At the PBEsol level, the Cu(111) (A1)/ScAl(110) (CsCl prototype) heterojunction (stacking from bottom to top, 20:7 coincidence cell, strain ≤ 0.9%, close-packed rows rotated by 6° from one crystal to the next) (remark: the same calculation in r2SCAN missed its lab check; an idealized interface) shows a work of adhesion (between the lower Cu and the upper ScAl) of 2.83 J/m². According to r²SCAN, C solutes at the symmetric Σ3 (111)[1-10] tilt boundary in bcc W (interstitial solute, areal density 2.87 nm⁻²) has a shortest C-W distance of 2.14 Å, a Bader charge of the C solute of -1.64 e and an expansion normal to the boundary, relative to the clean one of 0.03 Å. At the RPBE//rev-vdW-DF2 level, CH3C(C)OH/Rh(211) (remark: the same calculation in rev-vdW-DF2 missed its lab check) shows a formation energy (against CH4(g), H2O(g) and H2(g)) of 3.76 eV. At the r²SCAN level, Fe interstitial at the Lomer dislocation in silicon (Si) [Fd-3m, no. 227] (Burgers vector 1/2⟨110⟩, line along ⟨110⟩, glide plane (001), core structure: 5/7 ring, one defect per 15.4 Å of line) (remark: the crystal between the cell's cores is strongly sheared) shows a distance from Fe to its nearest atom (at the core, charge +1) of 2.34 Å, a Löwdin charge of Fe (at the core, charge +1) of 0.72 e, a Hirshfeld moment of Fe (at the core, charge +1) of 2.30 μB, a distance of its best site from the core's centre (charge +1) of 4.2 Å and an excess Voronoi volume of its best site in the clean core (charge +1) of -8.2 %. At the PBE0-D3(BJ) level, the gas-phase reaction Ti(NMe2)2(OH)2 → Ti(NMe2)(OH)2 + NMe2 (remark: not checked against measurements) shows a bond dissociation enthalpy at 298 K of 287.4 kJ/mol and a reaction entropy at 298 K and 1 bar of 184 J/(mol K). At the rev-vdW-DF2 level, splitting of CCHCCHCO* into co-products CHCCHC* and CO* on the (111) face of nickel (remark: this method missed its lab check) shows an activation barrier from the adsorbed reactant of 0.69 eV. At the RPBE//rev-vdW-DF2 level, the W(OH)* + H* → W* + H2O* step on the Si-terminated (112) facet of tetragonal WSi2 (remark: the saddle is only one stage's, and another may be higher; DFT didn't follow the whole path) shows an activation barrier from the separately adsorbed reactants of 2.59 eV. According to ωB97X-D3(BJ), gaseous CoOF2 (name: difluorooxocobalt) has a Hirshfeld charge on the Co atom of 0.61 e, a Hirshfeld charge on the O atom of -0.13 e, a Hirshfeld charge on each F atom of -0.24 e, a Hirshfeld spin population on the Co atom of 2.00, a Hirshfeld spin population on the O atom of 0.75 and a Hirshfeld spin population on each F atom of 0.12. At the PBE0-D3(BJ)/SMD//B3LYP-D4 level, the splitting of the Ge-Ge bond by HF under aqueous conditions in the GeHF2-GeH3 cluster representing germanium (plus 3 explicit H2O, etchant conc. 1 M, proceeding associatively) (remark: this method missed its lab check; the vibrations don't confirm a saddle; ωB97M-V's barriers for Ge and SiGe are far above those from measured etch rates) shows a Gibbs energy barrier at 25 °C (largest rise from the reactants or any minimum reached first) of 162.0 kJ/mol and a log10 of the Eyring rate per bond in s⁻¹ (25 °C, 1 mol/L of etchant) of -15.6. According to TASK on r2SCAN geometries, the F-43m GaAs host with magnesium incorporated at 1.56% of the gallium lattice positions (3.4×10²⁰ cm⁻³) (periodic neutral impurities, r2SCAN lattice of the undoped host, spin-orbit coupling neglected) (remark: the same calculation in HSE06 missed its lab check) has a calculated change in the band gap on doping (between the host-like band edges) of 0.000 eV. At the r2SCAN+rVV10 on r2SCAN geometries level, an extra Co atom in hydrogenated amorphous silicon nitride (SiN:H) with 20% H (mean over cells' lowest sites) (remark: not checked against measurements; the glass is a bond-switching model) shows a transition level above valence band (+1/0) of 2.02 eV and a transition level above valence band (0/-1) of 2.14 eV. At the HISS level, Cd on Ga's site next to a vacancy of N in wurtzite GaN [P63mc] (net spin 0 μB at charge +2 and 1 μB at charge +1) (remark: one charge is never the lowest (negative U); such values missed their lab check) shows a relaxation energy (charge +2, from the geometry of charge +1) of 0.89 eV, a Huang Rhys factor (charge +2, from the geometry of charge +1) of 45, an effective phonon energy (charge +2, along the +2/+1 configuration coordinate) of 17 meV, a relaxation energy (charge +1, from the geometry of charge +2) of 0.99 eV, a Huang Rhys factor (charge +1, from the geometry of charge +2) of 45 and an effective phonon energy (charge +1, along the +2/+1 configuration coordinate) of 19 meV.